Calculated properties

one Ir atom on free-standing graphene with a divacancy whose 4 rim atoms are each terminated by one H, at its final position after adsorption by r2SCAN+rVV10 (remark: the spin state depends on the k-mesh) -> Hirshfeld moment of Ir 0.00 μB, net spin moment 0 μB